Cs2LiGaCl6 [#225] | DFT (PBEsol) | ΔE_f: -1.71 eV per atom
Sn4SSe6Te [#6] | DFT-LDA (remark: doubtful: it includes the strain energy of another functional's geometry) | ΔE_f: -0.30 eV per atom
MgCoGeO4 [#74] | DFT (PBEsol) | ΔE_f: -1.73 eV per atom
PbZrO3 (lead zirconate) [#62] | DFT-LDA (remark: doubtful: it includes the strain energy of another functional's geometry) | ΔE_f: -2.79 eV per atom
Li3NbS2Te2 [#35] | PET-OMat-S (machine-learned potential) | ΔE_f: -0.88 eV per atom
Sc3YB2N6 [Cm] | DFT (PBE) (remark: doubtful: it includes the strain energy of another functional's geometry) | ΔE_f: -1.32 eV per atom
W2PtNi [#47] | DFT (PBE) | ΔE_f: -0.06 eV per atom
KYHf2Te6 [#38] | WC (remark: doubtful: it includes the strain energy of another functional's geometry) | ΔE_f: -0.73 eV per atom
Lu3Fe6Ni2Ga [P63/mmc] | DFT (PBE) | ΔE_f: -0.23 eV per atom
ordered PdGe0.25Si0.75 [#6] | optB86b-vdW (remark: doubtful: it includes the strain energy of another functional's geometry) | ΔE_f: -0.50 eV per atom
In2GaAs2Sb [#156] | DFT (PBEsol) | ΔE_f: -0.13 eV per atom
As2Sb2SeTe5 [Pm] | TPSS | ΔE_f: -0.06 eV per atom
Au3Ag2In2Sb3 [#6] | SCAN (remark: doubtful: it includes the strain energy of another functional's geometry) | ΔE_f: -0.02 eV per atom
Pb2Zn5S6Se [#160] | DFT-LDA | ΔE_f: -0.69 eV per atom
BiSbS3 [#71] | DFT (r2SCAN) | ΔE_f: -0.03 eV per atom
ordered Co2Ge0.5Si0.5 [#187] | DFT (r2SCAN) | ΔE_f: -0.06 eV per atom